Ru(0001) (bare) vs. AlN(0001) (top Al sites: 3/4 NH₂, 1/4 NH₃), initial uptake of tricarbonyl(trimethylenemethane)ruthenium after the inhibitor bis(dimethylamino)dimethylsilane (100 Pa; a full layer wherever it stays), precursor partial pressure 10 Pa | transition-state theory on rev-vdW-DF2//r2SCAN+rVV10 (no better than guessing on published processes) (remark: this method missed its lab check on sticking probabilities; first steps on ideal surfaces, not a film's selectivity; this approach missed its lab check on selectivity; uptake on AlN may be too low; uptake on Ru(0001) may be too high) | log10(R_Ru(0001)/R_AlN) for uptake at 150 °C 7.7 | log10(R_Ru(0001)/R_AlN) for uptake at 250 °C 6.0 | log10(R_Ru(0001)/R_AlN) for uptake at 350 °C 4.8